Computed values

At the rev-vdW-DF2 level, the decomposition of chemisorbed or physisorbed CH3CCHCCH3 to surface-bound CH3CCHCCH2 and H on Al/Ir-terminated IrAl(110) shows a C–H distance in the transition state, breaking bond of 1.54 Å, a ν‡ (magnitude of the imaginary frequency, fixed slab) of 1205 1/cm, a net Bader charge of the adsorbate at the transition state of -0.70 e and a ΔE_ZPE‡ for the forward reaction of -0.18 eV.

At the r²SCAN+rVV10 level, the (110) surface of non-polar orthorhombic (Pbcn) HfO2 (with water at a chemical potential of -1.5 eV from a free molecule's energy at 0 K, lowest termination found) (remark: not checked against measurements) shows a water coverage of 5.1 H2O per nm².